DFT results

| Compound | Space group | Case | Functional | Remark | Result |
|---|---|---|---|---|---|
| Ni3CoGeSi3 | Pmm2, orthorhombic | gold on the nickel site (10-fold site), 1/12 substitution | DFT-r2SCAN | - | length of lattice vector a 3.227 Å; cell length b 6.272 Å; c lattice constant 4.722 Å; mean distance between the dopant and its 10 nearest neighbours 2.579 Å; volume change per atom 2.734 % |
| GaFeMn2 | Fm-3m, cubic | - | DFT-PBEsol | - | length of lattice vector a 5.771 Å; density 8.138 g/cc; avg. NN distance r_NN 2.499 Å; minimum distance between any two atoms 2.499 Å |
| CoCaAsO4F | C2/c, monoclinic | - | DFT-r2SCAN | - | length of lattice vector a 6.713 Å; cell length b 9.031 Å; c lattice constant 7.141 Å |
| AgCu4F8 | C2/m | - | DFT-r2SCAN | - | length of lattice vector a 11.12 Å; cell length b 5.921 Å; c lattice constant 7.417 Å |
| Ru2SrBa3O9 | P-3m1, trigonal | cobalt on the ruthenium site, 1/6 substitution | DFT-PBEsol | doubtful | length of lattice vector a 5.780 Å; c lattice constant 7.334 Å; mean distance between the dopant and its 6 nearest neighbours 1.922 Å; volume change per atom 0.225 % |
| Al2RuNiLa | P4/nmm, tetragonal | - | DFT-PBEsol | - | length of lattice vector a 4.366 Å; c lattice constant 9.400 Å; density 6.535 g/cc; avg. NN distance r_NN 2.569 Å; average nearest-neighbor distance around Ru (CN = 4) 2.485 Å |
| Sr2GeS4 | P21/m, monoclinic | calcium on the strontium site (site 2 of 2), 1/8 substitution | DFT-PBEsol | - | length of lattice vector a 6.639 Å; cell length b 6.611 Å; c lattice constant 8.094 Å; mean distance between the dopant and its 6 nearest neighbours 2.946 Å; volume change per atom -0.951 % |
| ZnMg5O6 | P-4m2, tetragonal | - | DFT-HSE06 | - | length of lattice vector a 5.583 Å; c lattice constant 5.574 Å; density 2.704 g/cc; avg. NN distance r_NN 1.969 Å; minimum distance between any two atoms 1.966 Å |